crystal; symmetry; method; result
LiCoO2; P-1; DFT-r2SCAN; "largest atomic magnetic moment 2.29 Bohr magnetons; magnetization 0.00 T"
BaBi3Fe4O12; Pm; r2SCAN+U; "largest atomic magnetic moment 3.77 Bohr magnetons; magnetization 0.00 T; spin polarization ratio at the Fermi energy (absolute value) 0.0 %; energy of the lowest non-ferromagnetic order relative to the ferromagnetic state -60 meV per magnetic atom"